Computed values

r²SCAN+rVV10 predicts that a single ruthenium adatom on the (111) surface of platinum with quarter-monolayer carbon coverage (remark: the added element's arrangement is assumed) has a distance to the nearest C atom (at the easiest hop's saddle) of 1.83 Å, a height above the clean surface's outermost atom (at the easiest hop's saddle) of 1.18 Å, a Bader charge (at the easiest hop's saddle) of 0.56 e and a magnitude of its Hirshfeld spin moment (at the easiest hop's saddle) of 1.50 μB.